PBEsol run on tetragonal NbVRu4Zn2 in P4/mmm, #123, uniaxial strain ε = +0.5% along [110] finished: D(E) averaged from about 0.2 eV below to about 0.2 eV above EF = 0.636 states/eV per atom, strain energy Es = 0.288 meV atom⁻¹, tension-positive uniaxial stress = 1.536 GPa
r²SCAN+D3(BJ) run on C3H12AlN in R3m, at 3 GPa finished: calculated band gap Eg = 5.92 eV
PBEsol run on Ba2PtNiSb2 in P-6m2 finished: lowest zone-centre optic mode frequency (negative when imaginary) = 37.52 cm-1
PBEsol run on rhombohedral Nb5CN4 in R-3m, #166 (remark: doubtful) finished: D(E) averaged from about 0.2 eV below to about 0.2 eV above EF = 0.481 states/eV per atom
r²SCAN+D3(BJ) run on trigonal TaNbS4 in P-3m1, #164, under biaxial strain of -1% in the (0001) plane finished: strain along the (0001) plane normal = 0.257 %
PBEsol run on tetragonal Y2Ni4AlGe3 in P-4m2, #115, uniaxial strain ε = -1.5% along [100] finished: D(E) averaged from about 0.2 eV below to about 0.2 eV above EF = 0.615 states/eV per atom, strain energy Es = 1.504 meV atom⁻¹, tension-positive uniaxial stress = -2.190 GPa
LDA run on double perovskite Ba2CdWO6 finished: volume = 14.0 Å³/atom
r²SCAN+SOC run on MgCd3ZnS3Se2 in Cm, Cm order with 42% unlike pairs (remark: doubtful: it includes the strain energy of another functional's geometry) finished: energy per atom referenced to the Cm-ordered phase with 37% unlike pairs = -11.13 meV atom⁻¹